2H-copper aluminum oxide, -3% axial strain in the [1-100] direction by HSE06 hybrid DFT => computed minimum direct band gap 3.874 eV
trigonal cadmium oxide [P3m1, #156] by r2SCAN+D3(BJ)-ATM (remark: doubtful: the gap is so narrow that the bands may be crossed or inverted) => computed minimum direct band gap 0.120 eV; vs measured: CdO (phase not stated): smallest direct gap = 2.28 eV (100 K, thermoreflectance)
triclinic BaAu2SiTe3Se [P1, #1], +1.6% axial strain in the [100] direction by HSE06 hybrid DFT => computed minimum direct band gap 1.463 eV, energy relative to the unstrained structure 0.542 meV/atom, uniaxial stress (tension positive) 0.327 GPa
hexagonal RbY2TlSe4 [P-6m2, #187] by revPBE0 => computed minimum direct band gap 4.060 eV
AgLi2LaP2 [P-3m1] by GW (G0W0@PBE) => computed minimum direct band gap 0.570 eV
monoclinic SrPb5Te6 [C2/m, #12], under biaxial strain of +4.5% in the (010) plane, other dimensions fixed by DD-RSH-CAM => computed minimum direct band gap 1.491 eV
tetragonal ordered Sr0.5Ca0.5O [P4/mmm, #123], external pressure of 6 GPa by r2SCAN-L => computed minimum direct band gap 3.475 eV
orthorhombic copper zinc silicon sulfide, external pressure of 5 GPa by HSE06 hybrid DFT => computed minimum direct band gap 2.936 eV; vs measured: Cu2ZnSiS4 (wurtz-stannite, Pmn21) at ambient pressure: smallest direct gap = 3.32 eV (300 K)